First-principles data

LAK on r2SCAN geometries predicts that an O atom (neighbours Zn at 1.86 Å (which has 4 O), In at 2.17 Å (6 O), Ga at 2.21 Å (5 O), In at 2.21 Å (5 O); 2.59 Å from the defect) at an O vacancy (charge +1; the missing O was bonded to 2 In and 2 Zn; nearest metals In at 1.8 Å, In at 2.1 Å, Zn at 2.2 Å, Zn at 2.3 Å and Ga at 3.4 Å) in reduced-density amorphous InGaZnO4 (ρ = 5.24 g cm⁻³) (remark: a learned potential made the glass; this form is never the stable one in HSE06) has a Ns↑ − Ns↓ in the atom's PAW sphere of 0.004 electrons and a spin-up minus spin-down p occupancy of the atom's PAW sphere of 0.043 electrons.